{"formula": "vanadium germanide V10Ge7", "sg": "P-31m", "xc": "DFT (r2SCAN)", "density of states N(E) averaged over approximately EF ± 0.4 eV [states/eV per atom]": 0.725}
{"formula": "niobium vanadium carbide Nb2VC2", "sg": "P4/mbm", "xc": "DFT (LDA)", "density of states N(E) averaged over approximately EF ± 0.4 eV [states/eV per atom]": 0.456, "Nb3C2–V3C2 mixing energy (P4/mbm endmembers as reference) [meV per atom]": -64.18}
{"formula": "hafnium zirconium carbide Hf2ZrC3", "sg": "P-1", "xc": "hybrid DFT (HSE06)", "density of states N(E) averaged over approximately EF ± 0.4 eV [states/eV per atom]": 0.102}
{"formula": "MoCo6Al", "sg": "P-6m2", "case": "neutral Co vacancy (site 2 of 2), 24-atom cell", "xc": "hybrid DFT (HSE06)", "density of states N(E) averaged over approximately EF ± 0.4 eV [states/eV per atom]": 0.340, "spin polarization P close to the Fermi level [%]": 6.31, "total spin magnetic moment of the cell [μB]": 26.28, "largest atomic spin magnetic moment [μB]": 1.865}